DFT (PBEsol) gives a nanosheet of S3Sb4SeTe2 (uniaxial strain of +4% parallel to the shortest primitive vector) a transverse in-plane strain ε_trans of -1.127 %.

DFT (PBE) gives a nanosheet of vanadium(III) oxybromide (uniaxial strain of +1% parallel to the shortest primitive vector) a transverse in-plane strain ε_trans of -0.398 %.

DFT (PBE) predicts that a sheet of SnHgTeSe (-0.75% uniaxial strain in its plane, at right angles to a shortest lattice vector) has a transverse in-plane strain ε_trans of 0.354 %.

DFT (PBEsol) gives a sheet of TiMoTe4 (+1% uniaxial strain along a shortest lattice vector) a transverse in-plane strain ε_trans of 0.007 %.

DFT (PBE) gives a nanosheet of HfPt2SSe5 (uniaxial strain of +1% parallel to the shortest primitive vector) a transverse in-plane strain ε_trans of -0.252 %.

DFT (PBE) gives a nanosheet of PdPtS2Se2 (uniaxial strain of +1.5% parallel to the shortest primitive vector) a transverse in-plane strain ε_trans of -0.063 %.

DFT (PBEsol) gives a nanosheet of Se4SnZr (+4.8% in-plane uniaxial strain perpendicular to the shortest lattice vector) a transverse in-plane strain ε_trans of -0.806 %.

DFT (PBE) predicts that a sheet of TiSn2Se6 (+1.5% uniaxial strain along a shortest lattice vector) has a transverse in-plane strain ε_trans of -0.967 %.

DFT (PBE) gives a nanosheet of ordered Bi2Se0.5Te2.5 (uniaxial strain of +2% parallel to the shortest primitive vector) a transverse in-plane strain ε_trans of -0.521 %.

r2SCAN meta-GGA predicts that a nanosheet of Hf2S2Se4Zr (+1.5% in-plane uniaxial strain perpendicular to the shortest lattice vector) has a transverse in-plane strain ε_trans of -0.294 %.

DFT (PBEsol) gives a nanosheet of HfS3SeSn (uniaxial strain of -1% parallel to the shortest primitive vector) a transverse in-plane strain ε_trans of 0.246 %.

DFT (PBE) gives a nanosheet of Se4TaW (+2% in-plane uniaxial strain perpendicular to the shortest lattice vector) a transverse in-plane strain ε_trans of -0.438 %.

DFT (PBE) predicts that a nanosheet of PtS4Zr (uniaxial strain of -0.8% parallel to the shortest primitive vector) has a transverse in-plane strain ε_trans of 0.159 %.

DFT (PBEsol) predicts that a nanosheet of S2Se2TiZr (+0.5% in-plane uniaxial strain perpendicular to the shortest lattice vector) has a transverse in-plane strain ε_trans of -0.096 %.

DFT (PBEsol) predicts that a sheet of TaNbS2Se2 (+1% uniaxial strain along a shortest lattice vector) has a transverse in-plane strain ε_trans of -0.169 %.

DFT (PBEsol) predicts that a nanosheet of ordered Sn0.75Ge0.25S2 (uniaxial strain of +2% parallel to the shortest primitive vector) has a transverse in-plane strain ε_trans of -0.502 %.

DFT (PBEsol) predicts that a sheet of HfZrSn2Se8 (-2.4% uniaxial strain in its plane, at right angles to a shortest lattice vector) has a transverse in-plane strain ε_trans of 0.832 %.

DFT (PBEsol) predicts that a nanosheet of Ga4SSeTe2 (uniaxial strain of +2% parallel to the shortest primitive vector) has a transverse in-plane strain ε_trans of -0.478 %.

DFT (PBE) gives a sheet of TaRe2S5Se (-1.2% uniaxial strain in its plane, at right angles to a shortest lattice vector) a transverse in-plane strain ε_trans of 0.497 %.

DFT (PBE) gives a sheet of BiSb5Te9 (+2% uniaxial strain along a shortest lattice vector) a transverse in-plane strain ε_trans of -0.492 %.

DFT (PBE) predicts that a nanosheet of HfS12Sn4Zr (uniaxial strain of +4% parallel to the shortest primitive vector) has a transverse in-plane strain ε_trans of -1.091 %.

DFT (PBEsol) gives a nanosheet of germanium monoselenide (uniaxial strain of +0.75% parallel to the shortest primitive vector) a transverse in-plane strain ε_trans of -0.556 %.

DFT (PBE) gives a nanosheet of MoS6TiW (-0.5% in-plane uniaxial strain perpendicular to the shortest lattice vector) a transverse in-plane strain ε_trans of 0.116 %.

DFT (PBEsol) gives a nanosheet of Se4SnTa (uniaxial strain of +1.5% parallel to the shortest primitive vector) a transverse in-plane strain ε_trans of -0.313 %.